First-principles data

According to DD-PBE0 on HSE06 geometries, the (Si(B)–V(N)) defect complex in h-BN (at the measured lattice, charge +1, spin 1/2, about C2 symmetry, nucleus: B with 3 N at 1.42 to 1.45 Å, 2.48 Å from the atom with the most spin, mean of 2 alike) has an isotropic hyperfine parameter a for ¹¹B of 7.53 MHz, a dipolar hyperfine coupling T of ¹¹B (A∥ = a_iso + 2T) of 1.17 MHz, a ¹¹B quadrupolar coupling constant CQ of 3.83 MHz and a net spin within the atom's Voronoi cell of 0.005 electrons.